We ran LDA on a thin film exposing the (001) face of MgSnZr (slab thickness of about 8 Å, indexed in the ordered cell, Sn atoms nearest the surface replaced with Si) and found that its E_vac − E_F is 4.21 eV. We ran MACE-MPA-0 (machine-learned potential) on Co₆FeNi₂ in C2/m and found that its atomic volume is 11.1 A^3/atom. When the neutral Si vacancy (5-fold site) in CuIr₄La₂Si₃ in P-4m2 (30-site supercell) is calculated with HSE06, the electronic DOS in a window of about ±0.4 eV centered on the Fermi energy is 0.352 states/eV per atom. When the (001) surface of Hf3NiGe2 in Pnma (10.2 Å film) is calculated with HISS (remark: doubtful: it includes the strain energy of another functional's geometry), the surface formation energy is 2.04 J/m^2. When Co₁₆Ga₁₅Ni in Fm-3m is calculated with r2SCAN, the cell parameter a is 11.35 Å. We ran r2SCAN+D3(BJ)-ATM+SOC on neutral C in an interstitial position in In₂PdPt₂Ti₃Zn in Amm2 (pure-element reservoirs, 27-atom supercell) (remark: doubtful: it includes the strain energy of another functional's geometry) and found that its formation enthalpy is 0.97 eV. We ran r2SCAN on S at the P position in As₃PSn₂Zn₂ in C2 (substituted fraction x = 1/4) and found that its cell parameter a is 13.09 Å, its unit-cell edge length b is 5.833 Å, its length of lattice vector c is 5.831 Å, its avg. dopant–NN distance (4 neighbors) is 2.541 Å and its lattice volume change on a per-atom basis is 1.008 %. We ran r2SCAN on C at the N position (site 4 of 4) in N₇Ti₄Zr₃ in R-3m (dopant: C, 14.3%) and found that its electronic DOS in a window of about ±0.4 eV centered on the Fermi energy is 0.358 states/eV per atom.